Computed values

When the Ru_In defect in zinc-blende InP (charge state +1) is calculated with PBEsol (remark: from a small supercell, whose images affect the defect strongly), the distance from Ru to P (the 4 nearest P) is 2.27 Å and the stretching force constant between Ru and P (the 4 nearest P) is 9.1 eV/Å².

We ran HSE06 on Ru on B's site in zinc-blende BP [F-43m] (charge +1) (remark: from a small supercell, whose images affect the defect strongly) and found that its distance from Ru to P (the 4 nearest P) is 2.17 Å and its stretching force constant between Ru and P (the 4 nearest P) is 17.7 eV/Å².